Simulation summary

VW7 in R-3m | r²SCAN | DOS(EF) 0.38 per eV per atom